Calculated properties

a-InGaZnO₄ at a low density of 5.53 g/cm³, In atom (bonded to 4 O; to 5 O without the defect; 2.50 Å from the defect) at an O vacancy (charge +2; the missing O was bonded to 2 In and 1 Ga; nearest metals In at 2.1 Å, In at 2.5 Å, Ga at 2.6 Å, Ga at 3.2 Å and Zn at 3.6 Å); r2SCAN meta-GGA (remark: such values missed their lab check, which had only other elements; a learned potential made the glass; includes a lasting rearrangement of the glass); indium-115 quadrupolar coupling C_Q: 311 MHz; quadrupolar asymmetry: 0.47